DFT results

RPA@PBEsol run on intermetallic Cr2FePd2 (space group Cmcm) (remark: doubtful: it includes the strain energy of another functional's geometry) finished: mixing energy relative to Cr3Pd2 and Fe3Pd2 in the I4/mmm structure = 29.75 meV atom⁻¹